- reaction 3 Ir(CH2CHCH2)3(g) + 5 SiH3N(CH3)2(g) → Ir3Si5(s) + 32/3 CH3CHCH2(g) + 5 HCN(g) + 21/2 H2(g): optB88-vdW//rev-vdW-DF2 (remark: this method missed its lab check, putting depositions too far uphill) electronic reaction energy 0.24 eV, reaction free energy with each gas at 1 bar (200 °C) -14.00 eV, reaction free energy with each gas at 1 bar (300 °C) -16.62 eV, reaction free energy with each gas at 1 bar (400 °C) -19.23 eV
- the reaction Co(CH2CHCH2)(CO)3(g) + 2 Al(CH3)2Cl(g) → CoAl(s) + Al(CH3)Cl2(g) + CH3CHCH2(g) + 3/2 C2H4(g) + 3 CO(g) + H2(g): RPBE//rev-vdW-DF2 (remark: this method missed its lab check, putting depositions too far uphill) electronic reaction energy 2.17 eV, reaction free energy with each gas at 1 bar (200 °C) -0.81 eV, reaction free energy with each gas at 1 bar (300 °C) -1.36 eV, reaction free energy with each gas at 1 bar (400 °C) -1.90 eV
- the reaction 2 PtCl2(CO)2(g) + 2 SiH2I2(g) → Pt2Si(s) + SiCl4(g) + 4 CO(g) + 2 H2(g) + 2 I2(g): r2SCAN+rVV10//rev-vdW-DF2 (remark: this method missed its lab check, putting depositions too far uphill) electronic reaction energy -0.40 eV, reaction free energy with each gas at 1 bar (200 °C) -3.46 eV, reaction free energy with each gas at 1 bar (300 °C) -4.04 eV, reaction free energy with each gas at 1 bar (400 °C) -4.61 eV
- the reaction Ru(tmm)(CO)3(g) + 2 N2H4(g) → Ru(s) + 4 HCN(g) + 3 CO(g) + 5 H2(g), tmm: trimethylenemethane: r2SCAN+rVV10//rev-vdW-DF2 (remark: this method missed its lab check, putting depositions too far uphill) electronic reaction energy 7.91 eV, reaction free energy with each gas at 1 bar (200 °C) 0.40 eV, reaction free energy with each gas at 1 bar (300 °C) -0.86 eV, reaction free energy with each gas at 1 bar (400 °C) -2.13 eV
- the reaction 2 Ru(C6H6)(chd)(g) + 3 SiH3N(CH3)2(g) → Ru2Si3(s) + 2 C6H6(g) + 3 CH3NCH2(g) + 6 C2H2(g) + 8 H2(g), chd: 1,3-cyclohexadiene: r2SCAN+rVV10//rev-vdW-DF2 (remark: this method missed its lab check, putting depositions too far uphill) electronic reaction energy 14.38 eV, reaction free energy with each gas at 1 bar (200 °C) 3.21 eV, reaction free energy with each gas at 1 bar (300 °C) 1.24 eV, reaction free energy with each gas at 1 bar (400 °C) -0.76 eV
- reaction Al(CH3CH(CH2)CH3)3(g) + Ti(N(CH3)2)3Cp(g) → TiAl(s) + 5 CH3C(CH2)CH3(g) + 3 HCN(g) + 7/2 H2(g): optB88-vdW//rev-vdW-DF2 (remark: this method missed its lab check, putting depositions too far uphill) electronic reaction energy 8.17 eV, reaction free energy with each gas at 1 bar (200 °C) 0.20 eV, reaction free energy with each gas at 1 bar (300 °C) -1.22 eV, reaction free energy with each gas at 1 bar (400 °C) -2.64 eV
- the reaction 3/2 Zn(C2H5)2(g) + 1/2 [RhCl3]2(g) → Rh(s) + 3/2 ZnCl2(g) + 3/2 C2H4(g) + 3/2 C2H6(g): rev-vdW-DF2 (remark: this method missed its lab check, putting depositions too far uphill) electronic reaction energy -3.90 eV, reaction free energy with each gas at 1 bar (200 °C) -5.40 eV, reaction free energy with each gas at 1 bar (300 °C) -5.69 eV, reaction free energy with each gas at 1 bar (400 °C) -5.97 eV
- reaction 13/3 [Al(CH3)2Cl]2(g) + TiI4(g) → Al3Ti(s) + 13/3 Al(CH3)Cl2(g) + 4/3 AlI3(g) + 13 CH3(g): optB88-vdW//rev-vdW-DF2 (remark: this method missed its lab check, putting depositions too far uphill) electronic reaction energy 29.21 eV, reaction free energy with each gas at 1 bar (200 °C) 18.40 eV, reaction free energy with each gas at 1 bar (300 °C) 16.45 eV, reaction free energy with each gas at 1 bar (400 °C) 14.53 eV
- molybdenum growth via MoF₅(gas) + 5/3 (CH₃)₃CNH₂(gas) → Mo(solid) + 5/3 CH₃C(CH₂)CH₃(gas) + 5/6 N₂(gas) + 5 HF(gas): rev-vdW-DF2 (remark: this method missed its lab check, putting depositions too far uphill) electronic reaction energy 3.18 eV, reaction free energy with each gas at 1 bar (200 °C) -0.33 eV, reaction free energy with each gas at 1 bar (300 °C) -0.99 eV, reaction free energy with each gas at 1 bar (400 °C) -1.65 eV
- the reaction 2 MoOCl4(g) + 7/4 Si2H6(g) → MoSi2(s) + MoO2Cl2(g) + 3/2 SiCl4(g) + 21/4 H2(g): rev-vdW-DF2 (remark: this method missed its lab check, putting depositions too far uphill) electronic reaction energy -5.65 eV, reaction free energy with each gas at 1 bar (200 °C) -7.66 eV, reaction free energy with each gas at 1 bar (300 °C) -8.04 eV, reaction free energy with each gas at 1 bar (400 °C) -8.42 eV
- reaction 3 Mo(PF3)6(g) + SiH3CH3(g) → Mo3Si(s) + 18 PF3(g) + H2(g) + CH4(g): optB88-vdW//rev-vdW-DF2 (remark: this method missed its lab check, putting depositions too far uphill) electronic reaction energy 8.03 eV, reaction free energy with each gas at 1 bar (200 °C) -5.57 eV, reaction free energy with each gas at 1 bar (300 °C) -8.13 eV, reaction free energy with each gas at 1 bar (400 °C) -10.64 eV
- reaction 19/6 NiAl(s) + NiCl2(g) → 5/6 Ni5Al3(s) + 1/3 [AlCl3]2(g): r2SCAN+rVV10//rev-vdW-DF2 (remark: this method missed its lab check, putting depositions too far uphill) electronic reaction energy -3.07 eV, reaction free energy with each gas at 1 bar (200 °C) -2.41 eV, reaction free energy with each gas at 1 bar (300 °C) -2.28 eV, reaction free energy with each gas at 1 bar (400 °C) -2.15 eV
- reaction Ir(CH2CHCHCH2)Cp(g) + 47/2 O3(g) → Ir(s) + 9 CO2(g) + 47/2 O2(g) + 11/2 H2O(g): rev-vdW-DF2 (remark: this method missed its lab check, putting depositions too far uphill) electronic reaction energy -81.39 eV, reaction free energy with each gas at 1 bar (200 °C) -90.25 eV, reaction free energy with each gas at 1 bar (300 °C) -92.19 eV, reaction free energy with each gas at 1 bar (400 °C) -94.09 eV
- reaction 31 Ni(tmeda)Cl2(g) + 6 Si2Cl6(g) + 49 H2(g) → Ni31Si12(s) + 31 tmeda(g) + 98 HCl(g), tmeda: tetramethylethylenediamine: optB88-vdW//rev-vdW-DF2 (remark: this method missed its lab check, putting depositions too far uphill) electronic reaction energy 34.99 eV, reaction free energy with each gas at 1 bar (200 °C) -4.87 eV, reaction free energy with each gas at 1 bar (300 °C) -12.49 eV, reaction free energy with each gas at 1 bar (400 °C) -20.04 eV
- the reaction CoCp(CO)2(g) + SiHCl3(g) + 3/2 H2(g) → CoSi(s) + CpH(g) + 2 CO(g) + 3 HCl(g): optB88-vdW//rev-vdW-DF2 (remark: this method missed its lab check, putting depositions too far uphill) electronic reaction energy 3.02 eV, reaction free energy with each gas at 1 bar (200 °C) 1.23 eV, reaction free energy with each gas at 1 bar (300 °C) 0.87 eV, reaction free energy with each gas at 1 bar (400 °C) 0.51 eV
- reaction 4/3 Al(N(CH3)2)3(g) + 1/2 [RhCl(PF3)2]2(g) → RhAl(s) + 1/3 AlCl3(g) + 2 PF3(g) + 4 CH3NCH2(g) + 2 H2(g): rev-vdW-DF2 (remark: this method missed its lab check, putting depositions too far uphill) electronic reaction energy 3.71 eV, reaction free energy with each gas at 1 bar (200 °C) -1.89 eV, reaction free energy with each gas at 1 bar (300 °C) -2.88 eV, reaction free energy with each gas at 1 bar (400 °C) -3.86 eV